Computed values

Formula & Symmetry & Case & measured & Theory & Remark & Result \\
\hline
monoclinic As$_5$Ce & No. 11 & - & - & HISS & - & N(E) within ~0.4 eV of E$_F$ 0.122 states/eV per atom; electron spin polarization in an energy window around E$_F$ 4.85 %; maximum local spin moment 0.982 μB \\
YAgS2 & C2/m & - & - & DFT-PBEsol & - & harmonic average of the effective mass of holes over crystal directions 0.436 m_0; shear modulus (VRH average) 22.52 GPa; VRH-averaged elastic modulus E 59.81 GPa; Poisson's ratio (Voigt–Reuss–Hill average) 0.328; polycrystalline longitudinal sound velocity 4.252 km s⁻¹ \\
tetragonal LiNaTe$_2$Zn & No. 119 & - & - & DFT (LDA) & - & min. optical phonon freq. at Γ (imag. as negative) 55.83 cm⁻¹ \\
orthorhombic Fe$_3$Ni$_6$PdPt$_2$ & No. 25 & - & - & DFT-PBEsol & - & N(E) within ~0.4 eV of E$_F$ 0.942 states/eV per atom; electron spin polarization in an energy window around E$_F$ -57.30 %; maximum local spin moment 3.077 μB \\
cubic Al$_2$OTi$_6$ & No. 225 & - & - & DFT-PBEsol & without LO-TO splitting & ω$_{max}$(Γ) 502 cm⁻¹ \\
hexagonal chromium heminitride & - & at 4 GPa & - & LAK & - & N(E) within ~0.2 eV of E$_F$ 0.980 states/eV per atom \\
tetragonal La$_3$LuMg$_4$ & No. 123 & +2.25% biaxial strain in the (001) plane & - & rev-vdW-DF2 & - & N(E) within ~0.2 eV of E$_F$ 1.100 states/eV per atom \\
normal spinel magnesium aluminum oxide & - & -1.5% biaxial strain in the (110) plane & - & DFT-HSE06 & - & calculated E$_g$ (direct) 7.314 eV; E$_{strain}$ 5.913 meV/atom; avg. in-plane stress (+ = tension) -6.475 GPa \\
orthorhombic ClCr$_2$ISe$_2$ & No. 25 & - & - & GW (G0W0 from r2SCAN) & - & calculated band-gap energy 1.51 eV \\
orthorhombic bismuth triselenide & - & +1.5% uniaxial strain along [010], other dimensions held & unstrained Bi2Se3 (R-3m): electron mass = 0.16 m_e (density-of-states, from transport, extrapolated to band edge) & DFT-r2SCAN & - & effective mass of electrons 0.32 m_0 \\
trigonal GaInPSb & No. 156 & - & - & SCAN & - & mean atomic volume 26.9 A^3/atom \\
KRbMnF5 & Pmmm & - & - & SevenNet-l3i5 (machine-learned potential) & - & mean atomic volume 19.4 A^3/atom \\